Calculated properties

- hydroxylated m-HfO$_2$($\bar{1}$11), OH_t = 2.3 nm⁻² and OH_br = 2.3 nm⁻² (t = terminal, br = bridging), reaction O-H* + O-Zr(NMe2)3* → (O)2Zr(NMe2)2* + HNMe2 (later ligand exchange; following O-H* + Zr(NMe2)4 → O-Zr(NMe2)3* + HNMe2; the grafted Zr is bonded to two O of the surface), lateral cell area of 1.31 nm²: r2SCAN+rVV10 (remark: not checked against measurements) reaction energy (to the separated products, at the best site found) 1.11 eV
- α-cristobalite SiO2(101) with 4.9 single silanols per nm², reaction O-AsCl2* + H2O → O-AsCl(OH)* + HCl (co-reactant's ligand exchange; following O-H* + AsCl3 → O-AsCl2* + HCl; the grafted As is bonded to one O of the surface), 1.63 nm² cell: transition-state theory on HSE06-D3(BJ)//r2SCAN+rVV10 (remark: r2SCAN+rVV10 missed its lab check on barriers; a higher saddle may lie on the way; the products lie above the transition state) log10 of the rate of crossing the barrier in s⁻¹ (from the gas at 1 Torr, per free site, 100 °C) -1.8, log10 of the rate of crossing the barrier in s⁻¹ (from the gas at 1 Torr, per free site, 200 °C) -1.1, log10 of the rate of crossing the barrier in s⁻¹ (from the gas at 1 Torr, per free site, 300 °C) -0.6, log10 of the rate of crossing the barrier in s⁻¹ (from the gas at 1 Torr, per free site, 400 °C) -0.2, log10 of the rate constant of crossing the barrier in s⁻¹ (from the adsorbed state, 100 °C) -0.6, log10 of the rate constant of crossing the barrier in s⁻¹ (from the adsorbed state, 200 °C) 2.1